formula & case & functional & remark & log10 of the Ru(0001)/HfO$_{2}$ uptake rate ratio at 150 °C & log10 of the Ru(0001)/HfO$_{2}$ uptake rate ratio at 250 °C \\
\hline
bare Ru(0001) versus amorphous HfO2 with 6.7 OH per nm² & initial uptake of trichloro(cyclopentadienyl)hafnium after the inhibitor (dimethylamino)trimethylsilane (100 Pa; a full layer wherever it stays), precursor at 10 Pa & transition-state theory on r²SCAN+rVV10 (no better than guessing on published processes) & this method missed its lab check on sticking probabilities; first steps on ideal surfaces, not a film's selectivity; one patch of a glass that a learned potential made; this approach missed its lab check on selectivity; uptake on HfO2 is rough; uptake on Ru(0001) is rough & -0.7 & -1.0 \\